First-principles data

formula, symmetry, system, theory, remark, result
gas-phase reaction Ru(cyclo[CHCHCHCHN])(EtCp) + SiF(OSiH3)3 → Ru(cyclo[CHCHCHCHN])F + Si(OSiH3)3(cyclo[C(CH2CH3)CHCHCHCH]), -, second reactant: a molecular model of a fluoride; surface modeled: silica, ωB97M-V//ωB97X-D3(BJ), not checked against measurements; the saddle lies below the separated products, activation enthalpy at 298 K relative to the separated reactants on the singlet surface 275.6 kJ mol⁻¹
the reaction SiH2I* → SiH2* + I* on Si-terminated HfSi(210) (axes b < c < a), -, -, optB88-vdW//rev-vdW-DF2, the same calculation in rev-vdW-DF2 missed its lab check, activation energy (Ea) relative to the adsorbed reactant state 0.00 eV
Al7BN8, Cm, "K on B's site, an ordered alloy", DD-RSH-CAM, -, (+4/+3) thermodynamic transition level above the valence band edge 0.78 eV; (+4/+3) thermodynamic transition level below the conduction band edge 5.12 eV; (+3/+1) thermodynamic transition level above the valence band edge 0.97 eV; (+3/+1) thermodynamic transition level below the conduction band edge 4.92 eV; (+1/0) thermodynamic transition level above the valence band edge 1.41 eV; donor ionization energy (+1/0) 4.49 eV
GaN, -, "P atom occupying a N lattice site adjacent to a Li atom occupying a Ga lattice site, charge -1, spin 1/2, about C3v symmetry, nucleus: Ga with 4 N at 1.94 to 1.95 Å, 4.72 Å from the atom with the most spin, mean of 6 alike", PBEsol on HSE06 geometries, -, ⁶⁹Ga nuclear quadrupole coupling eQV_zz/h 1.78 MHz; atomic spin population (Voronoi partitioning) 0.001 electrons
initially adsorbate-free anatase TiO2(001) with 1.6 O per nm² swapped for S, -, surface unit cell of 1.28 nm², rev-vdW-DF2//r2SCAN+rVV10, the starting surface has a lower form, "vacuum level shift relative to the unmodified surface, referenced to the electrostatic potential deep in the slab 0.61 eV"
"Se-doped β-Ga2O3 (C2/m, 5.56% of O sites substituted, 3.2×10²¹ cm⁻³)", -, "neutral dopants in periodic images, 3 Ga neighbours, 1 tetrahedral, cell of undoped host at r2SCAN, no SOC", TASK on r2SCAN geometries, not checked against measurements; the valence band edge is ill-defined, "theoretical centroid of the Se p-derived gap state above the VBM 0.78 eV; theoretical Se p gap-state band bottom, measured from the valence-band maximum 0.05 eV; theoretical Se p gap-level top, E − EV 1.29 eV; electron occupancy of the Se p-derived defect level in the gap 100 %; Se-atom weight of the Se p gap level 36 %"
"AlCl3/NiAl(110) adsorption system (Al/Ni-terminated, 8.5 CO/nm² preadsorbed)", -, 0.94 nm² surface supercell, rev-vdW-DF2, -, net charge of the adsorbed species by Bader analysis 0.03 e; adsorption-induced work function change 0.33 eV; highest harmonic vibrational frequency of the adsorbate 579 1/cm
Ge(100)-(2×1):H with one H per dimer atom, -, "etch step (*Ge)2GeI2 + HI(g) → (*Ge)GeI3 + *GeH (HI breaking the Ge-Ge back bond; once the site has reacted with 1 HI), 1.28 nm² supercell", HSE06-D3(BJ)//r2SCAN+rVV10 with a ωB97M-V cluster correction, not checked against measurements, pre-reaction adsorption energy (negative = favorable) -0.32 eV; energy change on forming the product from the separated reactants -0.43 eV
"hydroxylated monoclinic HfO2(-111), with 2.3 terminal OH and 2.3 bridging OH per nm²", -, "surface Hf atom (bonded to 6 O, and to I of the adsorbate; 1.8 Å below the adsorbate-free surface's top heavy atom; one of 2 alike) beside reacted SiI4 (split into I3Si (on Hf and O) and I (on Hf)), coverage 0.76 per nm²", HSE06 ΔSCF on r2SCAN+rVV10 geometries, "its lab check passed, but had no case like this; other products may be lower; less sure for a transition metal in a compound", Hf 4f7/2 core-level shift with respect to the substrate line -0.01 eV
orthorhombic ordered Mg0.5Zn0.5O, #26, "Si interstitial defect, chemically ordered alloy", r2SCAN with HSE06 band edges, a lower state may be missing; an unsure finite-size correction; the host's gap may be too narrow, (+4/+2) thermodynamic transition level above the valence band edge 2.67 eV; (+4/+2) thermodynamic transition level below the conduction band edge 1.19 eV
C2H5 adsorbed on Al/Ru-terminated RuAl(110), -, -, rev-vdW-DF2, -, nearest surface Ru distance from adsorbate C 2.22 Å; nearest surface Al distance from adsorbate C 2.40 Å; nearest surface Ru distance from adsorbate H 1.84 Å; longest intra-adsorbate C-H bond length 1.20 Å; d(C–C) in the adsorbate 1.50 Å
pristine (10-10) surface of wurtzite ZnO, -, "ordered monolayer of the carboxylic acid C12H25NO2 (R-COOH → RCOO* + H*, R = 11-aminoundecyl, H* on a surface anion)", r2SCAN+rVV10 on rev-vdW-DF2 geometries, "not checked against measurements; a small difference, which magnifies errors", grafting energy per additional molecule between grafting densities of 2.98 and 3.98 nm⁻² (negative = favourable) -2.5 eV; grafting energy per additional molecule between grafting densities of 3.98 and 4.47 nm⁻² (negative = favourable) -2.0 eV
sapphire (Al2O3), -, "Cu interstitial defect adjacent to a Zn atom occupying an Al lattice site, charge 0, atom: Cu with 6 O at 2.00 to 2.14 Å and 2 Al at 2.17 to 2.31 Å, part of the defect", r²SCAN, -, net Bader charge on Cu in the ground state 0.54 e
trigonal Ni2Al3, #164, "suspended 0.61 nm diameter [10-10]-oriented nanowire, 15-atom Al9Ni6 repeat unit, axial transport at 300 K", PBEsol on rescaled r2SCAN geometries, not checked against measurements; very sensitive to the Fermi level, ballistic conductance at E − EF = -0.2 eV 4.48 G₀; ballistic conductance at E − EF = -0.1 eV 2.88 G₀; ballistic conductance at E − EF = +0.1 eV 3.61 G₀; ballistic conductance at E − EF = +0.2 eV 3.78 G₀
β-Si3N4(0001) surface with 6.0 NH2/nm² and 6.0 NH/nm², -, "reaction N-H* + VCl4 → N-VCl3* + HCl (first ligand exchange), surface cell area 1.50 nm²", transition-state theory on RPBE//r2SCAN+rVV10, r2SCAN+rVV10 missed its lab check on barriers; a lower path may exist, "lg(r/s⁻¹) per free surface site, gas → TS, 1 Torr, 100 °C -16.0; lg(r/s⁻¹) per free surface site, gas → TS, 1 Torr, 200 °C -12.5; lg(r/s⁻¹) per free surface site, gas → TS, 1 Torr, 300 °C -10.3; lg(r/s⁻¹) per free surface site, gas → TS, 1 Torr, 400 °C -8.6"
Ga-site-doped GaP (F-43m) with 7.7×10²⁰ Si atoms per cm³ (3.12% of that sublattice), -, "periodically repeated neutral dopants, lattice constants fixed at the undoped r2SCAN values, no SOC", r²SCAN, not checked against measurements, band velocity at EF normalised to the undoped value after correction for band folding by the dopant array 0.95; spectral weight of the band crossing EF after unfolding 82 %; proportion of the band's wavefunction weight on Si sites at E = EF 5.1 %; host band weight on the substitution site before doping (at the Fermi surface) 1.9 %
hexagonal MoP, #187, "diffusion of interstitial F, slowest axis, ∥ (001) plane", r2SCAN + harmonic transition-state theory, not checked against measurements, "log₁₀[D(100 °C)/(m² s⁻¹)] -41.2; log₁₀[D(400 °C)/(m² s⁻¹)] -25.4; log₁₀[D(800 °C)/(m² s⁻¹)] -18.0; effective activation energy of diffusivity, −kB d(ln D)/d(1/T), at 400 °C 2.64 eV; log₁₀[D₀/(m² s⁻¹)] at 400 °C -5.6"
"Re adatom on free-standing 1L 1H-WS2 with a V_W + 3V_S defect complex of adjacent sites, cut from the upper face", -, -, r2SCAN+rVV10, this method missed its lab check, "binding energy at the most stable site, relative to the free atom (positive = bound) 8.59 eV; formation energy at the most stable site, referenced to bulk Re -0.63 eV; energy relative to an adatom on the pristine sheet at its deepest site -7.44 eV"
insertion channel of the gas-phase GeH2 + TiI4 reaction leading to Ti(GeH2I)I3, -, -, r2SCAN-D4//ωB97X-D3(BJ), the same calculation in ωB97M-V missed its lab check on activation energies, "TS enthalpy at 298 K relative to separated reactants (singlet pathway, step 2 of 2) -120.2 kJ mol⁻¹"
Ru, P63/mmc, "O-P pair (interstitial O and P on Ru's site), 96-site supercell", RPBE on rescaled r2SCAN geometries, "not checked against measurements; only an order of magnitude, with no vibrational entropy", log10 of the equilibrium association constant K = [XY]/([X][Y]) in dilute solution at 100 °C (pair and free-solute concentrations per host atom) 18.5; log10 of the equilibrium association constant K = [XY]/([X][Y]) in dilute solution at 400 °C (pair and free-solute concentrations per host atom) 10.6
amorphous In-Ga oxide (In:Ga = 3:1), -, "O atom (bonded to 3 In and 1 Ga; 2.66 Å from the defect) at interstitial H (charge +1; as a hydroxyl; nearest metals Ga at 2.2 Å, In at 2.6 Å, In at 2.6 Å, In at 2.7 Å and In at 2.7 Å)", r²SCAN, such values missed their lab check; a learned potential made the glass, ¹⁷O C_Q 2.72 MHz; η (EFG) 0.48
clean TiN(100), -, "Cl atom (bonded to W, and to Ti of the surface; Cl-W 2.56 Å, Cl-surface Ti 2.45 Å) of intact adsorbed WOCl4, surface concentration Γ = 0.86 nm⁻²", r2SCAN on r2SCAN+rVV10 geometries, -, "net Bader charge of the chlorine atom in the ground state -0.67 e; Cl Bader charge (core-hole state, incl. hole charge) -0.04 e; adsorbate Bader electron gain in the core-hole state (overstates charge transfer) 0.64"
amorphous Ga-Zn mixed oxide with a molar Ga-to-Zn ratio of 1:2, -, "Zn atom (bonded to 4 O; 3.28 Å from the defect) at interstitial H (charge -1; as H on metal; nearest metals Zn at 1.7 Å, Zn at 1.8 Å, Zn at 2.7 Å, Zn at 3.0 Å and Zn at 3.3 Å)", HSE06 on r2SCAN geometries, such values missed their lab check; a learned potential made the glass; usually not the lowest form at this charge; includes a lasting rearrangement of the glass, C_Q(⁶⁷Zn) 13.4 MHz
Zn5 cluster on Al(111), -, "lowest-energy structure found, unreacted with the surface", PBEsol, "the same calculation in r2SCAN+rVV10 missed its lab check; a larger cell may hold a lower, longer shape", "binding energy per atom relative to isolated adatoms (positive = bound) 0.36 eV; energy cost of splitting off one atom as an isolated adatom 0.49 eV; per-atom energy with the bulk metal as zero 0.26 eV; per-atom atomisation energy of the adsorbed cluster into gas-phase atoms, leaving the clean slab 1.32 eV; fragmentation energy into adsorbed clusters of 3 and 2 atoms 0.70 eV"
B1-phase AlN with Ga occupying 12.5% and La occupying 12.5% of cation sites, -, "fully relaxed Al36Ga6La6N48 supercell, one special quasi-random structure", r2SCAN+rVV10, this method missed its lab check, total energy difference with respect to the wurtzite phase 494.2 meV per formula unit
"ZrO2(-111) (monoclinic, hydroxylated, bridging OH at 4.5 nm⁻²)", -, "C atom (bonded to 2 H, C and Al; C-C 1.54 Å, C-Al 1.98 Å) of intact adsorbed AlEt3, surface concentration Γ = 0.75 nm⁻²", r2SCAN ΔSCF on r2SCAN+rVV10 geometries, not checked against measurements; a bond of the surface opens, "C 1s binding energy minus that of C with bonds to 2 H, C and Al in triethylaluminium vapour -1.75 eV; C 1s core-level shift, initial-state term, relative to C with 2 H, C and Al neighbors in gaseous Al(C2H5)3 -0.94 eV; carbon 1s core-level shift, final-state component, relative to C bonded to 2 H, C and Al in gaseous triethylaluminum (TEAl) -0.81 eV"
CdTe, -, Mo interstitial defect, DD-RSH-CAM, -, "closest molybdenum–tellurium distance, charge state +3 3.00 Å; closest molybdenum–tellurium distance, charge state +2 2.96 Å; closest molybdenum–tellurium distance, charge state +1 2.85 Å"
wurtzite-type Al0.67Sc0.33N(0001) capacitor with Ti-terminated TiN(111) electrodes at zero bias, -, "8 cation planes thick, ordered alloy with zigzag chains of the rarer cation, rock-salt TiN strained to fit the film, abrupt single-domain model, polarized from bottom to top, with one added H atom in the top electrode, one per 55 Å², neutral cell", r2SCAN+rVV10, not checked against measurements; the electrode is strained by up to 5.6%, uncorrected formation energy of the extra H referenced to H2 at 0 K 2.80 eV; electron donation from the defect to the bottom electrode (BE) atoms by Bader partitioning -0.04; electron donation from the defect to the top electrode (TE) atoms by Bader partitioning -0.35; Bader charge of the added H -0.35 e; depth of the added H past the electrode's first metal plane 1.88 Å
Si, -, "substitutional Te impurity adjacent to a substitutional C impurity, charge +1, spin 1/2, about C3v symmetry, nucleus: Te with 3 Si at 2.58 Å, part of the defect, 2.97 Å from the atom with the most spin", DD-PBE0 on HSE06 geometries, sensitive to the k-mesh, atomic spin population (Voronoi partitioning) 0.051 electrons
clean β-Ga2O3(010) surface, -, "surface Ga atom (bonded to 5 O; 1.8 Å below the adsorbate-free surface's top heavy atom) beside reacted WF6 (split into F5W (on Ga and O) and F (on Ga)), surface concentration Γ = 0.73 nm⁻²", HSE06 ΔSCF on r2SCAN+rVV10 geometries, "its lab check passed, but had no case like this; the surface is metastable, as it has a lower form; its calibration, in a metal, may not carry over; other products may be lower", "Ga 2p3/2 core-level binding energy (CLBE, from the surface's pre-adsorption vacuum level, aligned to one measured peak) 1123.63 eV"
the third transition state in the aqueous cleavage of the Si-N bond of Si(NH2)F2-N(SiH3)2 (a cluster model of silicon nitride) by two HF, -, "3 further explicit waters, etchant at 1 mol/L, its parts already together, associative path; at this point: 2 H transfers", B3LYP-D4/C-PCM, -, distance between the central Si and the leaving N 1.910 Å; magnitude of the unstable-mode frequency 498 1/cm
a-InGaZnO4 at a low density of 5.53 g/cm³, -, "O atom (neighbours Ga at 1.88 Å (which has 4 O), In at 2.04 Å (4 O), In at 2.07 Å (5 O); 2.35 Å from the defect) at an O vacancy (charge +2; the missing O was bonded to 2 In and 1 Ga; nearest metals In at 2.1 Å, In at 2.5 Å, Ga at 2.6 Å, Ga at 3.2 Å and Zn at 3.6 Å)", r2SCAN with half a core hole, such values missed their lab check; a learned potential made the glass; includes a lasting rearrangement of the glass, O K-edge XAS onset shift vs. the same atom in the defect-free structure 0.13 eV; shift in the center of gravity of the O K-edge absorption relative to the same atom without the defect 0.04 eV